{"formula": "Cl substituting for Al at the coincidence interface of Al-terminated θ-CuAl2(001) with N-terminated WC-type TaN(0001)", "case": "one solute atom per 1.08 nm², matched at 3:15 surface cells, rotated by 15°, TaN strained by 0.1% and -3.7%", "xc": "r2SCAN", "remark": "not checked against measurements; an idealized interface, with no sites tried inside the TaN; may depend strongly on the coverage; the solute relaxes over 1 Å off that site", "lowest segregation energy, referenced to a substitutional site in bulk CuAl2 (negative values favour segregation) [eV]": -1.57}